* Pb4Fe3O8Br (space group P4/mmm): r2SCAN+U m* of holes parallel to the (001) plane 0.72 m₀